{"compound": "GdNi4Si", "space_group": "Cmmm", "method": "DFT-PBEsol", "bulk modulus [GPa]": 169}
{"compound": "Ta6CoSn2", "space_group": "P31m", "system": "Pb_Sn, 1 in 6", "method": "r²SCAN+SOC", "remark": "doubtful: it includes the strain energy of another functional's geometry", "substitution energy [eV]": 1.08}
{"compound": "Ca2LaYAl4Si4", "space_group": "C2/m", "method": "DFT-r2SCAN", "polycrystalline transverse sound velocity [km/s]": 3.882, "Debye temperature from elastic wave velocities [K]": 455.6}
{"compound": "Mn3Re3Cd2Ge4", "space_group": "Cmmm", "method": "PBEsol+SOC", "net magnetization [μ_B/atom]": 0.74}
{"compound": "TiNbPdZn", "space_group": "P4mm", "method": "DFT-HSE06", "theoretical energy gap [eV]": 0.00}
{"compound": "Ta3Zn2N", "space_group": "P4_132", "system": "Nb_Ta, 1 in 12", "method": "DFT-HSE06", "remark": "doubtful: it includes the strain energy of another functional's geometry", "substitution energy [eV]": -0.16}
{"compound": "Hf3Zr2C2N3", "space_group": "I4mm", "system": "neutral N vacancy (site 3 of 3), 50-atom cell", "method": "DFT-r2SCAN", "mean outward displacement of first-shell atoms from the defect site [Å]": 0.069, "greatest distance moved by any host atom [Å]": 0.104}
{"compound": "TaFe4Al3", "space_group": "P4/mmm", "system": "(110) surface, 6.2 Å film", "method": "DFT-PBEsol", "net magnetization [μ_B/atom]": 0.57}